Simulation summary

Ba3Au2Zn2As4 (No. 164) by BEEF-vdW (remark: doubtful: differences from other cells or methods may come from unequal k-meshes, smearings or other settings) -> wavenumber of the lowest-lying optical phonon at the Brillouin zone centre (negative if imaginary) 32.57 cm-1
Ga2Al4PNAs4 (No. 8), +1.5% shear strain between [001] and [010] by r2SCAN -> wavenumber of the lowest-lying optical phonon at the Brillouin zone centre (negative if imaginary) 82.97 cm-1